Simulation summary

[r2SCAN+rVV10] (111) face of germanium capped with chlorine atoms, reaction H2(g) + Cl* → H* + HCl(g) (exchange with a surface group; the two bonds swap partners) at a surface Ge atom, periodic surface cell, 1.25 nm² (remark: not checked against measurements): activation barrier (from the adsorbed state) = 2.04 eV, transition-state energy (relative to the separated reactants) = 2.01 eV, reverse barrier (from the adsorbed products) = 1.66 eV
[rev-vdW-DF2//r2SCAN+rVV10] Si(111) covered by 1 ML H (one per top Si atom), etch step (*Si)2SiF2 + HCl(g) → (*Si)SiClF2 + *SiH (HCl breaking the Si-Si back bond; once the site has reacted with 1 HF), 1.15 nm^2 surface supercell (remark: r2SCAN+rVV10 missed its lab check on barriers): activation barrier (from the adsorbed state) = 1.37 eV, transition-state energy (relative to the separated reactants) = 1.18 eV, reverse barrier = 1.76 eV
[r2SCAN+rVV10] hydroxylated α-cristobalite SiO2(101) with 4.9 single silanols per nm², reaction O-H* + SiCl4 → O-SiCl3* + HCl (first ligand exchange), periodic surface cell, 1.63 nm² (remark: this method missed its lab check on barriers): activation barrier (from the adsorbed state) = 0.86 eV, transition-state energy (relative to the separated reactants) = 0.45 eV, reverse barrier (from the adsorbed products) = 1.38 eV, overall barrier (largest rise from any state to a later one, desorption included) = 0.86 eV
[rev-vdW-DF2//r2SCAN+rVV10] otherwise clean Si0.5Ge0.5(001)-2×1, strained to the lattice of Si (−2.0%), reaction SiH2* → SiH* + H* (decomposition of an adsorbed fragment; the group's H moves to a surface Si atom that is two bonds from its site) bridging the two atoms of one dimer (Si and Si), 2.36 nm² cell (remark: r2SCAN+rVV10 missed its lab check on barriers; one random arrangement of the alloy): activation barrier = 1.01 eV, reverse barrier = 0.89 eV
[optB88-vdW//r2SCAN+rVV10] amorphous Si3N4 with 4.3 NH2 and 4.3 NH per nm², carrying the product of Ru(tmm)(CO)3 → Ru(tmm)(CO)2* + CO, reaction Ru(tmm)(CO)2* + H2 → Ru(tmm)(CO)(H2)* + CO, simulation cell cross-section 1.16 nm² (remark: not checked against measurements; a lower path may exist; its edge-sharing tetrahedra may be unusually reactive; one patch of a glass that a learned potential made; the slab has a lower form): activation barrier (from the adsorbed state) = 1.95 eV, transition-state energy (relative to the separated reactants) = 1.82 eV
[r2SCAN+rVV10] pristine TiN(100), reaction AlMe3 → C3H8Al* + H* (by C-H scission, on the surface's metal atoms; AlMe3 = trimethylaluminium), simulation cell cross-section 1.16 nm² (remark: this method missed its lab check on barriers): activation barrier (from the adsorbed state) = 1.90 eV, transition-state energy (relative to the separated reactants) = -0.26 eV
[HSE06-D3(BJ)//r2SCAN+rVV10] aminated monoclinic HfO2(001), with 3.8 bridging NH2 and 3.8 bridging OH per nm², etch step *Hf + *OH + HCl(g) → *Hf-Cl + H2O(g) (HCl turning OH into H2O), 1.06 nm^2 surface supercell (remark: not checked against measurements; the surface is metastable, as it has a lower form): activation barrier (from the adsorbed state) = 0.12 eV, transition-state energy (relative to the separated reactants) = -0.20 eV
[rev-vdW-DF2//r2SCAN+rVV10] clean InN(0001)-2×2 with In adatoms, reaction H2O(g) → OH* + H* (dissociative adsorption; OH goes to the In rest atom and H to the In adatom) at an adatom and the nearest rest atom (bare In and bare In), 1.30 nm² cell (remark: r2SCAN+rVV10 missed its lab check on barriers): activation barrier (from the adsorbed state) = 0.86 eV, reverse barrier = 1.55 eV